DFT results

We ran r2SCAN+rVV10 on a neutral Ni-on-Co antisite (11-fold site) in Fe2Co2PtNi in P3m1 (36-atom cell) and found that its density of states within about 0.4 eV of the Fermi level is 0.549 states/eV per atom, its spin polarisation near the Fermi level is -54.69 %, its net spin moment of the cell is 62.18 μB and its largest spin moment on one atom is 3.130 μB. When the (110) surface of BaNb2O6 in C2/m (10.8 Å film) is calculated with HISS, the ionization potential is 8.26 eV. When K4BiSb3S4Se4 in Cm is calculated with DFT (PBEsol), the volume is 27.2 Å³/atom. We ran DFT (PBEsol) on a (110)-oriented surface of FeCo6Ni2 in No. 71 (9.3 Å thin film) and found that its magnetic moment is 1.58 μB/atom.